Calculated properties

We ran r²SCAN+rVV10 on TiAl₃(112) (I4/mmm)/PtO₂(010) (Pnnm) (remark: this method failed a lab check: work of separation) and found that its work of separation is 8.00 J/m2.
We ran r²SCAN+rVV10 with HSE06 band edges on the Si₂CN₄(100) (Aea2)/Th₃P₄(110) (I-43d) heterojunction and found that its valence band discontinuity ΔE_v (positive if higher in Si₂CN₄) is -1.67 eV and its conduction band discontinuity ΔE_c (positive if higher in Si₂CN₄) is 3.55 eV.
When B(01-12) (R-3m) with a Nb₂B₃(010) (Cmcm) overlayer is calculated with r²SCAN+rVV10 with HSE06 band edges (remark: this method failed a lab check: a barrier's change between two metals on one substrate), the n-type Schottky barrier is 1.61 eV and the p-type Schottky barrier is 0.44 eV.
We ran r2SCAN on arsenic substitutional impurity on the silicon site at the interface between Mo(110) and 4H-SiC(0001) (at a coverage of 0.61 × 10¹⁴ atoms cm⁻²) (remark: the reference site may not be converged; an idealized interface; this method failed its lab check on Si and Ge) and found that its E_interface − E_bulk(4H-SiC) of the dopant is -1.94 eV.